{"formula": "orthorhombic SrThBr6", "sg": "Pmma", "xc": "r²SCAN+rVV10", "formation energy [eV atom⁻¹]": -2.11}
{"formula": "tetragonal NaBBr4", "sg": "I-42m", "xc": "DFT-r2SCAN", "computed smallest direct band-gap energy E_g,dir [eV]": 4.52}
{"formula": "rhombohedral TlLaTe2", "sg": "R-3m", "xc": "DFT-HSE06", "computed smallest direct band-gap energy E_g,dir [eV]": 2.18}
{"formula": "monoclinic lithium hypophosphite", "sg": "C2/m", "xc": "r²SCAN+D4", "conduction-band effective mass [mₑ]": 1.00}